dangling bond on an As atom back-bonded to one As, one Ga and one In, near the interface between Al2O3 and In0.5Ga0.5As(001) terminated by As, 1.3 Å into the In0.5Ga0.5As from interface 1, the upper As-terminated (001) face of In0.5Ga0.5As against Al2O3, total charge -1, reaction: As-H → bare As + H in a nearby bond / HISS (remark: one path at one site in one model; the bonds that change differ from those named; an end point may not be fully relaxed; may include a change elsewhere in the stack; the path dips below its end; not checked against measurements) / energy of the final state relative to the neutral passivated site alone and an electron at the conduction edge of In0.5Ga0.5As 0.61 eV